Within r²SCAN with HSE06's shift, amorphous As43Sb19Se38 (remark: a learned potential made the glass; this method failed a lab check: Tauc gap, between like materials) is found to have a theoretical Tauc gap of 1.108 eV.
amorphous Sb16Ge14Se53Te17 was studied in r²SCAN with HSE06's shift (remark: a learned potential made the glass; this method failed a lab check: Tauc gap, between like materials), where its theoretical Tauc gap equals 1.167 eV.
Within r²SCAN with HSE06's shift, a-Ge38Sb11Se51 (at.%) (remark: a learned potential made the glass; this method failed a lab check: Tauc gap, between like materials) is found to have a theoretical Tauc gap of 1.047 eV.
Within r²SCAN with HSE06's shift, a-ZrO2-SiO2-TiO2 (molar ratio 35:33:32) (remark: a learned potential made the glass) is found to have a theoretical Tauc gap of 4.329 eV and a refractive index at 633 nm of 2.007.
a-Al2O3–SiO2–P2O5 (46.4 mol% Al2O3, 40 mol% SiO2, 13.6 mol% P2O5) was studied in r²SCAN with HSE06's shift (remark: a learned potential made the glass), where its theoretical Tauc gap equals 6.356 eV and its refractive index at 633 nm equals 1.552.
amorphous Hf56Nb22La16Y6 oxide was studied in r²SCAN with HSE06's shift (remark: a learned potential made the glass), where its theoretical Tauc gap equals 4.655 eV and its refractive index at 633 nm equals 2.081.
a-Al0.75Hf0.25O1.35N0.18 was studied in r²SCAN with HSE06's shift (remark: a learned potential made the glass), where its theoretical Tauc gap equals 4.909 eV and its refractive index at 633 nm equals 1.863.
a-HfO2–Y2O3–La2O3 (65.8 mol% HfO2, 26.8 mol% Y2O3, 7.4 mol% La2O3) was studied in r²SCAN with HSE06's shift (remark: a learned potential made the glass), where its theoretical Tauc gap equals 5.562 eV and its refractive index at 633 nm equals 2.050.
amorphous Hf56La37Si7 oxide was studied in r²SCAN with HSE06's shift (remark: a learned potential made the glass), where its theoretical Tauc gap equals 5.519 eV and its refractive index at 633 nm equals 2.034.
a-HfO2–Al2O3–La2O3 (68.4 mol% HfO2, 26.3 mol% Al2O3, 5.3 mol% La2O3) was studied in r²SCAN with HSE06's shift (remark: a learned potential made the glass), where its theoretical Tauc gap equals 5.688 eV and its refractive index at 633 nm equals 1.943.
a-Ga9Ge30Te31Se30 (at.%) was studied in r²SCAN with HSE06's shift (remark: a learned potential made the glass; this method failed a lab check: Tauc gap, between like materials), where its theoretical Tauc gap equals 0.765 eV.
Within r²SCAN with HSE06's shift, amorphous Si42Al38B20 oxide (remark: a learned potential made the glass) is found to have a theoretical Tauc gap of 6.724 eV and a refractive index at 633 nm of 1.523.
Within r²SCAN with HSE06's shift, a-HfO2–La2O3–Al2O3–SiO2 (46.8 mol% HfO2, 21.3 mol% La2O3, 20.6 mol% Al2O3, 11.3 mol% SiO2) (remark: a learned potential made the glass) is found to have a theoretical Tauc gap of 5.819 eV and a refractive index at 633 nm of 1.930.
Within r²SCAN with HSE06's shift, a-Si14Sb54Se32 (at.%) (remark: a learned potential made the glass; this method failed a lab check: Tauc gap, between like materials) is found to have a theoretical Tauc gap of 0.456 eV.
amorphous Si19Sn14Te67 was studied in r²SCAN with HSE06's shift (remark: a learned potential made the glass; this method failed a lab check: Tauc gap, between like materials), where its theoretical Tauc gap equals 0.801 eV.
Within r²SCAN with HSE06's shift, a-Ge35Te27Se38 (at.%) (remark: a learned potential made the glass; this method failed a lab check: Tauc gap, between like materials) is found to have a theoretical Tauc gap of 0.894 eV.
Within r²SCAN with HSE06's shift, amorphous Ta61Y21Si18 oxide (remark: a learned potential made the glass) is found to have a theoretical Tauc gap of 4.974 eV and a refractive index at 633 nm of 1.920.
Within r²SCAN with HSE06's shift, a-Al2O3–B2O3–SiO2 (59.5 mol% Al2O3, 20.7 mol% B2O3, 19.8 mol% SiO2) (remark: a learned potential made the glass) is found to have a theoretical Tauc gap of 6.091 eV and a refractive index at 633 nm of 1.623.
a-Si37As33Se30 (at.%) was studied in r²SCAN with HSE06's shift (remark: a learned potential made the glass; this method failed a lab check: Tauc gap, between like materials), where its theoretical Tauc gap equals 1.542 eV.
Within r²SCAN with HSE06's shift, amorphous Ti41W24Nb19Zn16 oxide (remark: a learned potential made the glass) is found to have a theoretical Tauc gap of 3.998 eV and a refractive index at 633 nm of 2.191.
Within r²SCAN with HSE06's shift, a-Al2O3–SiO2–B2O3 (54.8 mol% Al2O3, 41.3 mol% SiO2, 4 mol% B2O3) (remark: a learned potential made the glass) is found to have a theoretical Tauc gap of 5.816 eV and a refractive index at 633 nm of 1.624.
Within r²SCAN with HSE06's shift, a-SiO2–Al2O3 (96.9 mol% SiO2, 3.1 mol% Al2O3) (remark: a learned potential made the glass) is found to have a theoretical Tauc gap of 7.573 eV and a refractive index at 633 nm of 1.469.
Within r²SCAN with HSE06's shift, amorphous Hf51Al24Sr16Ti9 oxide (remark: a learned potential made the glass) is found to have a theoretical Tauc gap of 4.750 eV and a refractive index at 633 nm of 1.959.
a-Zr0.9La0.1O0.78N0.78 was studied in r²SCAN with HSE06's shift (remark: a learned potential made the glass), where its theoretical Tauc gap equals 2.976 eV and its refractive index at 633 nm equals 2.588.